When the etch step (*O)3Si(CH3) + H2O(g) → (*O)3Si(OH) + CH4(g) (H2O replacing CH3) on amorphous SiO₂ with 4.1 × 10¹⁴ Si-CH₃ groups/cm² (at the Si that starts bonded to O at 1.62, O at 1.64, O at 1.67 and C at 1.85 Å, whose 1.85 Å bond breaks, 1.45 nm² cell) is calculated with HSE06-D3(BJ)//r2SCAN+rVV10 with a ωB97M-V cluster correction (remark: not checked against measurements; may include the release of crowding strain; one patch of a glass that a learned potential made; one site of one small amorphous model), the reaction energy (from the separated reactants to the separated products) is -1.18 eV, the reaction energy (from the separated reactants to the adsorbed products, before desorption) is -1.42 eV and the desorption energy of the gaseous product is 0.24 eV.
We ran r2SCAN+rVV10//rev-vdW-DF2 on the reaction NH3* + Cl* → NH2* + HCl* on Mo(110) precovered with 5.3 Cl per nm² (1.12 nm² cell) (remark: not checked against measurements; the layer rearranges into a higher form than its reference, and a lower one may exist; an adsorbed state may be short-lived) and found that its reaction energy (each species adsorbed separately) is 1.44 eV.
We ran RPBE//r2SCAN+rVV10 on the reaction Si2H5* → SiH* + SiH4(g) (elimination from an adsorbed fragment; the group's SiH3 leaves with one of its own H atoms) at two bonded surface atoms (Si-Si2H5 and Si-H) on H-covered Si(110) surface, apart from the reacting sites (1.25 nm² cell) (remark: not checked against measurements) and found that its reaction energy (to the separated products) is 1.69 eV.
We ran r2SCAN+rVV10//rev-vdW-DF2 on the reaction of surface-bound N₂H₄ with one chlorine adatom that leaves NH₂NH and HCl adsorbed on the Mo/N-terminated (001) face of beta-phase Mo₂N (remark: not checked against measurements) and found that its reaction energy (each species adsorbed separately) is 1.43 eV.